Task: estimate the PBEsol result for neutral interstitial hydrogen (Hᵢ) in epsilon-dititanium nitride (24-atom supercell, Ti-rich conditions).
Answer: formation energy E_f -0.7 eV

Q: What does HSE06 give for a neutral mercury self-interstitial (Hgᵢ) in ordered Mg₀.₂₅Cd₀.₅Hg₀.₂₅S (Pm) (32-atom supercell, elemental reference states) (remark: doubtful: it includes the strain energy of another functional's geometry)?
A: The formation energy E_f is 2.3 eV.